Calculated properties

Within r²SCAN, an In atom (neighbours O at 2.11, 2.12, 2.14, 2.14 and 2.36 Å; nearest metal Ga at 3.03 Å; 5.39 Å from the defect) at an O vacancy holding one H (charge 0; as H on metal; the missing O was bonded to 1 In, 1 Ga and 1 Zn; nearest metals Zn at 1.7 Å, Ga at 1.9 Å, In at 2.8 Å, Ga at 3.2 Å and Zn at 3.7 Å) in reduced-density amorphous InGaZnO4 (ρ = 4.75 g cm⁻³) (remark: not checked against measurements; a learned potential made the glass; it may ionize in a larger cell; this method's Ga and In couplings were 30 to 70% too small in two measured radicals; the isotropic part lacks core polarization; this form is never the stable one in HSE06) is found to have a ¹¹⁵In isotropic hyperfine coupling constant of 390 MHz, a ¹¹⁵In hyperfine coupling tensor principal component (smallest in magnitude) of 384 MHz, a second-strongest principal hyperfine coupling to the indium-115 nucleus of 384 MHz and a ¹¹⁵In hyperfine interaction along the principal axis of strongest coupling of 402 MHz.